Calculated properties

When Ge2SbAlTe5 in P3m1 (P3m1 order with 30% unlike pairs) is calculated with HSE06, the calculated band gap is 0.00 eV.
When Cu2ZnTiS4 in I-4 is calculated with MACE-MPA-0 (machine-learned potential), the volume is 19.4 Å³/atom.
We ran PBE on CdZn2Te3 in P3m1 (at 2 GPa) and found that its calculated band gap is 0.85 eV.
When HfZrSe4 in P-4m2 is calculated with LDA, the volume is 22.8 Å³/atom.
When In2Ga2SSe3 in P3m1 (-2% biaxial strain in the (0001) plane) is calculated with r2SCAN+D3(BJ), the electron effective mass is 0.17 m_e.
We ran PBEsol on Li2BiSbO6 in R3 and found that its volume is 11.9 Å³/atom.
We ran PBE on Cu2SnGeO6 in R3 and found that its formation energy is -1.07 eV/atom.
When TlAg3Se2 in C2/m (-2.4% biaxial strain in the (001) plane) is calculated with r²SCAN, the energy relative to the unstrained cell is 4.261 meV/atom and the mean in-plane stress, positive in tension is -1.224 GPa.
We ran LDA on Hf2VNb3N6 in P3m1 and found that its density of states within about 0.4 eV of the Fermi level is 0.509 states/eV per atom.
When TaNb2WGe4 in R3m is calculated with PW91, the calculated band gap is 0.00 eV.
We ran GFN1-xTB (tight binding) on WMo3S5Se3 in Pm (+4.5% shear strain between [010] and [001]) (remark: doubtful: it relaxed to a cell whose proportions differ from the given one's by over 8%) and found that its calculated smallest direct gap is 1.081 eV.
When an isolated sheet of Re2Se3S is calculated with revPBE, the density of states within about 0.2 eV of the Fermi level is 0.264 states/eV per atom.
We ran PBEsol on HfTa3NbC5 in I4mm (+1.5% biaxial strain in the (100) plane) and found that its volume is 11.4 Å³/atom.
When rutile vanadium dioxide (+2.4% uniaxial strain along [001]) is calculated with PBEsol, the magnetic moment is 0.33 μB/atom.
When Hg4MgSeTe4 in I-4 is calculated with PBE, the formation energy is -0.33 eV/atom.
When TiN (titanium mononitride) (+1.5% uniaxial strain along [110], other dimensions held) is calculated with MEAM (force field), the energy relative to the unstrained cell is 3.311 meV/atom and the uniaxial stress, positive in tension is 7.267 GPa.
We ran r²SCAN on Hf2TiCN2 in Imm2 (+2.25% biaxial strain in the (001) plane, other dimensions held) and found that its calculated band gap is 0.00 eV.
We ran PBE on Bi2InGaO6 in P-6m2 (on the lattice of Y2InGaO6) and found that its mean distance to the nearest neighbour is 2.058 Å and its mean distance from the Bi site to its 6 nearest neighbours is 2.339 Å.
We ran PET-MAD-S 1.6 (machine-learned potential) on SnGe2C3 in Cc (P1 order) and found that its volume is 13.2 Å³/atom.
When SnC3O8 in C2 is calculated with PBE, the calculated band gap is 2.95 eV.
We ran PBEsol on NaZnBO3 in C2/c and found that its volume is 10.1 Å³/atom.
When Sr2Au2SiGe in Pmm2 is calculated with PET-OMat-S (machine-learned potential), the formation energy is -0.67 eV/atom.
When cubic HfO2 in Fm-3m (at 12 GPa) is calculated with GW (G₀W₀@LDA), the calculated band gap is 5.68 eV. Experimentally, HfO2 (phase not stated) at ambient pressure has a band gap of 6.0 eV.
We ran PET-MAD-S 1.6 (machine-learned potential) on MoPb2 in P6_222 and found that its shear modulus (Hill average) is 48.07 GPa, its Young's modulus (Hill average) is 123.4 GPa, its elastic constant C11 is 145.5 GPa, its elastic constant C12 is 51.63 GPa, its elastic constant C13 is 70.99 GPa and its elastic constant C33 is 192.8 GPa.